DFT-r2SCAN gives tetragonal La₂Au₄Zn₃Sn in P4̄m2, No. 115 a theoretical band gap with SOC of 0.00 eV.
DFT-r2SCAN gives tetragonal LaCu₂SbAs in P4/nmm, No. 129 an abs(C_Q) for Sb of 24.6 MHz, a highest pure quadrupole resonance frequency of antimony of 7.38 MHz, an electric field gradient (EFG) V_zz at arsenic nuclei of -12.4 ×10²¹ V/m², an As quadrupolar asymmetry parameter η_Q of 0.00, an abs(C_Q) for As of 93.6 MHz and a highest pure quadrupole resonance frequency of arsenic of 46.8 MHz.
r2SCAN+U shifted to the HSE06 gap gives triclinic MgV₄O₄(PO₄)₄ in P1̄, No. 2 a n (λ = 589 nm, E at 53° to c) of 2.12, a 589 nm refractive index along an indicatrix axis inclined at 11° to a of 2.25 and a n (λ = 589 nm, E at 37° to c) of 2.41.
DFT-r2SCAN predicts that orthorhombic Ba₇GeN₆ in Pbcn, No. 60 has an average Bader charge of Ba of 1.28 e, an average Bader charge of Ge of 1.74 e and an average Bader charge of N of -1.78 e.